Q: What does HSE06 give for scheelite-type EuWO4 (on the r2SCAN structure) (remark: on the structure from r²SCAN)?
A: The electronic permittivity is 4.19.
In experiments on it, the electronic permittivity is 3.24 (scheelite type).

Q: What does HSEsol give for rock salt BaSe [No. 225]?
A: The electronic permittivity is 4.81.
Measurements on it find an electronic permittivity of 4.97 (rock-salt).

Q: What does PBEsol give for ScF3 [Pm-3m] (on the r2SCAN structure) (remark: on the structure from r²SCAN)?
A: The electronic permittivity is 2.25.

Task: estimate the r2SCAN with independent particles and r2SCAN's gap result for iron pyrite (FeS2) (on the r2SCAN structure).
Answer: electronic permittivity 15.2
Measurements on it find an electronic permittivity of 21.32 (infrared reflectivity oscillator fit).